DFT results

amorphous InGaZnO4 of low density (4.75 g/cm³), In atom (neighbours O at 2.06, 2.10, 2.14, 2.17 and 2.19 Å; nearest metal Zn at 3.08 Å), defect-free, quenched sample 4 by LAK ΔSCF on r2SCAN geometries (remark: not checked against measurements; a learned potential made the glass) → In 3d XPS binding energy shift vs. the mean over In atoms in the defect-free film -0.20 eV